With r²SCAN, we obtain for Sc6CoRh2 (Fmmm) a NN Sc–Co separation of 2.75 Å and a NN Sc–Rh separation of 2.76 Å.
Calculations on Sc2Ag4Zn3 (Fmmm) with r²SCAN yield a scandium electric field gradient (Vzz) of 1.27 ×10²¹ V/m², an EFG asymmetry (Sc) of 0.34, an absolute value of the nuclear quadrupole coupling constant of scandium of 6.74 MHz, a maximum scandium nuclear quadrupole resonance (NQR) frequency of 1.43 MHz, a silver electric field gradient (Vzz) of -4.07 ×10²¹ V/m² and an EFG asymmetry (Ag) of 0.76.
With r²SCAN, we obtain for Y2Cu4GaSi3 (P-4m2) a NN Cu–Si separation of 2.32 Å, a NN Cu–Ga separation of 2.43 Å and a NN Y–Si separation of 3.02 Å.
With r2SCAN+rVV10, we obtain for C11H8ClN5O7 (P-1) an energy spacing of the two uppermost valence bands of 0.11 eV.
With r²SCAN, we obtain for Mn2Rh4GaGe (R-3m) a volume of 13.7 Å³/atom.
Calculations on TiCo6Al5 (Cmmm) with r²SCAN yield a plasma frequency of 3.84 eV, an rms Fermi velocity ⟨v_F²⟩^(1/2) of 5.16 ×10⁵ m/s, a figure of merit ρ0λ of 17.6 ×10⁻¹⁶ Ω m², a lowest free-carrier plasma energy of 2.32 eV, a highest plasma frequency ωp in any direction of 4.60 eV and a best-axis ρλ of 12.4 ×10⁻¹⁶ Ω m².
With r²SCAN, we obtain for Bi4Mg(P2O7)4 (P1) a me* (DOS) of 12 mₑ, a 300 K effective density of conduction-band states NC of 1.1e+21 per cm³, a gap to the next-higher conduction band of 3.99 eV, a hole effective mass of 5.9 mₑ, a hole density-of-states effective mass of 8.1 mₑ and a 300 K effective density of valence-band states NV of 5.7e+20 per cm³.
Calculations on Ti3Al5 (P4/mmm) with r²SCAN yield a spectral width of the hyperbolic regime of 0.00 eV and a mean imaginary part of the interband dielectric function from 800 to 2500 nm of 41.
With r²SCAN, we obtain for orthorhombic Co2Si a silicon electric field gradient (Vzz) of 3.14 ×10²¹ V/m² and an EFG asymmetry (Si) of 0.16.
With r²SCAN, we obtain for Sr2MgAu4In3 (P-4m2) a product of resistivity and electron mean free path along the least favourable axis of 21.6 ×10⁻¹⁶ Ω m².
With r2SCAN+rVV10, we obtain for BaBeBr4 (Pnna) a NN Be–Br separation of 2.18 Å and a NN Ba–Br separation of 3.30 Å.
With r²SCAN, we obtain for Pr6Fe13Bi (I4/mcm) a NN Fe–Fe separation of 2.44 Å, a NN Pr–Fe separation of 3.07 Å and a NN Pr–Bi separation of 3.43 Å.